Computed values

With DFT-HSE06, we obtain for the B–Mg complex (B_Si–Mg_Si) in 4H-CSi (4H polytype, charge 0, spin 3/2, on the quasi-cubic site of Si and the quasi-cubic site of Si, about C1 symmetry, nucleus: Mg with 4 C at 2.12 to 2.16 Å, part of the defect, 2.12 Å from the atom with the most spin) (remark: the ground state is unsure; the isotropic part lacks core polarization) a ²⁵Mg HFC principal component Aii (smallest in magnitude) of 7.36 MHz, an intermediate-magnitude principal value of the ²⁵Mg hyperfine tensor of 8.21 MHz and a ²⁵Mg principal hyperfine coupling constant of largest magnitude of 8.43 MHz.

Calculations on the Mg–Si complex (Mg_Al–Si_Al) in corundum (Al2O3) (charge +1, spin 1/2, about C1 symmetry, nucleus: Mg with 6 O at 1.93 to 2.33 Å, part of the defect, 2.33 Å from the atom with the most spin) with DFT-HSE06 (remark: the isotropic part lacks core polarization) yield a ²⁵Mg HFC principal component Aii (smallest in magnitude) of 1.53 MHz, an intermediate-magnitude principal value of the ²⁵Mg hyperfine tensor of 2.77 MHz and a ²⁵Mg principal hyperfine coupling constant of largest magnitude of 2.77 MHz.